{"formula": "In3GaAl4Sb7As", "sg": "Pm", "xc": "r2SCAN50", "remark": "doubtful: it includes the strain energy of another functional's geometry", "mixing enthalpy with respect to Pm In3GaAl4Sb8 and Pm In3GaAl4As8 [meV/atom]": 7.208}